DFT results

1. (010)-oriented Ru3Ga2Al surface (Cmmm), film thickness 6.3 Å: PET-OMat-S (machine-learned potential) surface energy γ 1.58 J/m2
2. Nb5Fe4Si4 (I4/m), neutral Nb-on-Fe antisite, 26-atom cell, from the pure elements: r2SCAN (remark: doubtful: the cells may be in different spin or electronic states, so their differences needn't come from the stated change) formation energy 0.58 eV
3. Ba3Co4Ge4 (I-43m): r2SCAN lattice parameter a 7.665 Å
4. AgPtCu10 (I4/mmm): SevenNet-0 (machine-learned potential) G_Hill 37.95 GPa, E_VRH 104.4 GPa, maximum zone-centre phonon frequency ω_max of the modelled cell 227.7 cm-1, Poisson's ratio from the Hill-averaged bulk and shear moduli 0.375, longitudinal acoustic velocity (polycrystalline average) 4.308 km s⁻¹, vt (polycrystal) 1.926 km s⁻¹
5. Ti3TaAl2N2 (P3m1), neutral native N interstitial (N_i), supercell size: 32 atoms, reference: pure elements: rSCAN (remark: doubtful: it includes the strain energy of another functional's geometry) formation energy -1.29 eV
6. BaAuSbTe3 (P2_1/m): r2SCAN E_f -0.73 eV atom⁻¹
7. (11-20)-oriented NiTe surface (R3m), film thickness 15.5 Å: HSE06 (remark: doubtful: it includes the strain energy of another functional's geometry) surface energy γ 0.34 J/m2
8. TiMn12 (C2/m): PBEsol lattice parameter a 9.175 Å, b-axis lattice constant 8.023 Å, unit-cell edge length c 4.449 Å
9. (10-10)-oriented SrCu3Si2 surface (P6_3/mmc), film thickness 10.4 Å: PBEsol surface energy γ 1.40 J/m2
10. Sr5Mg, (10-10) film, about 12 Å thick ({11-20} on the underlying hexagonal axes): r2SCAN theoretical energy gap 0.00 eV
11. WNi2 (Immm), (110) surface, 10.6 Å film: WC electronic DOS in a window of about ±0.2 eV centered on the Fermi energy 0.729 states/eV per atom
12. Rb2PbTe2 (Ibam), neutral Te vacancy, 30-atom cell, from the pure elements: SCAN+rVV10 (remark: doubtful: it includes the strain energy of another functional's geometry) formation energy 2.22 eV
13. Po (Pm-3m), (311) surface, 5.0 Å film: PBEsol surface energy γ 0.39 J/m2
14. Mn4AuC2As (P-6m2): HSE06 electronic DOS in a window of about ±0.4 eV centered on the Fermi energy 0.353 states/eV per atom, electron spin polarization in an energy window around EF -16.06 %, maximum local spin moment 3.174 Bohr magnetons
15. Hf6MnVN2 (Amm2): PBEsol total magnetic moment per atom 0.17 μB per atom
16. LuGe2TaO8 (I-4), S substitutional on O (SO) (site 2 of 2), 1-in-16 replacement: PBEsol ΔE_sub 4.20 eV